Simulation summary

## Hf2TiZr3N4 [Cm]
GGA-PBEsol results
cell volume per atom: 13.5 Å³ per atom

## nickel monoaluminide (NiAl) [R-3m], (11-20)-oriented surface, 8.2 Å film
GGA-PBE results
electronic density of states near the Fermi level (within about 0.2 eV): 0.590 states/eV per atom

## Sb2Cl3I3 [P31m], 2D slab, 1 layer
PBE+D3(BJ) results
E_f: -0.73 eV/atom

## Sb2Se2Te [R3m], 2D slab, 3 layers
HSE06@PBE results
calculated band-gap energy: 0.26 eV